| Compound | Space group | System | Functional | Remark | Result |
|---|---|---|---|---|---|
| Tl<sub>2</sub>ZnSiSe<sub>4</sub> | I-42m, no. 121 | - | SOGGA11 | doubtful: it relaxed to a cell whose proportions differ from the given one's by over 8%; without LO-TO splitting | maximum zone-center phonon frequency (no LO-TO splitting) 412 cm^-1 |
| Sc<sub>2</sub>CuAgSe<sub>4</sub> | I-4, no. 82 | pressurized to 4 GPa | PBEsol | - | average volume per atom 24 Å^3/atom |
| MgCdHg2SeTe3 | Cm | - | M11 | - | calculated band gap 4.9 eV |
| Cu<sub>2</sub>MgSiS<sub>2</sub>TeSe | P1, no. 1 | - | r2SCAN | - | ΔH<sub>f</sub> -0.6 eV/atom |